Calculations on ZrTiNO in No. 160 with PBEsol yield a density of states within about 0.4 eV of the Fermi energy of 0.406 states/eV per atom.